Computed values

Formula & Symmetry & Method & Result & measured \\
\hline
TiWMoAl$_9$ & Fmm2 & GAM & density of states N(E) averaged over approximately E$_F$ ± 0.4 eV 0.383 states/eV per atom & - \\
rock-salt magnesium selenide & Fm$\bar{3}$m & HSE06 & computed VBM–CBM gap 2.7 eV & MgSe (zinc blende, F-43m): band gap 4.05 eV (300 K) \\